Mg2Pd3In (P-3m1); DFT-r2SCAN; resistivity times mean free path along worst axis: 11.7 ×10⁻¹⁶ Ω m²
CsVOBr4 (C2); r2SCAN with spin–orbit coupling; valence spin splitting: 3 meV; conduction spin splitting: 0.00 meV
AgAs (P212121); DFT-r2SCAN; electrons per atom (filled shells, Ag 4d): 9.8; band centre from the Fermi level (filled shells, Ag 4d): -4.74 eV; electrons per atom (filled shells, As 4s): 1.7; band centre from the Fermi level (filled shells, As 4s): -11.12 eV; electrons per atom (filled shells, As 4p): 3.6; band centre from the Fermi level (filled shells, As 4p): -3.53 eV
ZnZr5Ge3 (P63/mcm); DFT-r2SCAN; field gradient Vzz (Zn): -1.63 ×10²¹ V/m²; field gradient's asymmetry (Zn): 0.00; quadrupole coupling size (Zn): 4.82 MHz; highest NQR line (Zn): 1.45 MHz; field gradient Vzz (Ge): -4.51 ×10²¹ V/m²; field gradient's asymmetry (Ge): 0.96
VTi3S6 (R-3); DFT-r2SCAN; field gradient Vzz (V): -0.26 ×10²¹ V/m²; field gradient's asymmetry (V): 0.42; quadrupole coupling size (V): 0.324 MHz; highest NQR line (V): 0.068 MHz; field gradient Vzz (S): -1.67 ×10²¹ V/m²; field gradient's asymmetry (S): 0.77
In2Pd2Ti3 (R-3m); DFT-r2SCAN; magnetisation: 0.39 T; spin polarisation at Fermi level: 46 %
Ni2CoV (I-4m2); DFT-r2SCAN; mean Bader basin volume (V): 9.2 Å³; mean Bader basin volume (Co): 11.5 Å³; mean Bader basin volume (Ni): 11.6 Å³
PtRh2V (P4/mmm); DFT-r2SCAN; formation energy: -0.47 eV per atom
double perovskite MgBa2TeO6; GW (G0W0@r2SCAN); calculated band gap: 4.74 eV
In2Rh3Mg (P-3m1); DFT-r2SCAN; nearest neighbours (Rh–In): 2.71 Å; nearest neighbours (Mg–Rh): 2.74 Å
HfInS2 (R3m); DFT-r2SCAN; unscreened plasma energy of free electrons: 3.96 eV; least unscreened plasma energy over polarisations: 1.48 eV; lowest plasmon: 2.11 eV; width of clear window above plasmon: 0.00 eV; sunlight absorbed by an opaque piece: 52 %; daylight through a 10 nm film: 81 %
tetragonal Na3SbS4 (P-421c), Mössbauer hyperfine parameters of 121Sb; DFT-r2SCAN; isomer shift against InSb (Sb): 2.72 mm/s; quadrupole coupling (Sb): -0.31 mm/s; field gradient Vzz (Sb): 0.70 ×10²¹ V/m²; field gradient's asymmetry (Sb): 0.00
La2ZrFe9 (R-3m); DFT-r2SCAN; mean Bader basin volume (La): 20.6 Å³; mean Bader basin volume (Zr): 15.5 Å³; mean Bader basin volume (Fe): 14.9 Å³
Ga3Pd2Y (P6/mmm); DFT-r2SCAN; interband ε2 (3 eV): 11; interband ε2 (5 eV): 9.4
CoCmO3 (R-3c); r2SCAN+U; field gradient Vzz (Co): -2.49 ×10²¹ V/m²; field gradient's asymmetry (Co): 0.00; quadrupole coupling size (Co): 25.3 MHz; highest NQR line (Co): 5.42 MHz; field gradient Vzz (O): 9.16 ×10²¹ V/m²; field gradient's asymmetry (O): 0.02
Mg2NiSbO6 (P21/m); r2SCAN+U; mean spins with what they induce (Ni): 1 μB